DFT results

According to DFT-HSE06, interstitial Se in alpha-SnSe [Pnma] (remark: further charges may be stable) has a (2-/0) CTL above the VBM of 1.02 eV and a (2-/0) CTL below the CBM of 0.02 eV.
According to r2SCAN+rVV10, NbV2S6 [C2/m] has an energy cost of exfoliation per unit area (ΔE_exf) of 21.2 meV/Å^2, an energy of exfoliation of 67 meV per atom, an exfoliation energy relative to a lower-energy bulk stacking of 23.5 meV/Å^2, a monolayer DOS at EF of 0.43 per eV per atom and a work function of the layer of 5.72 eV.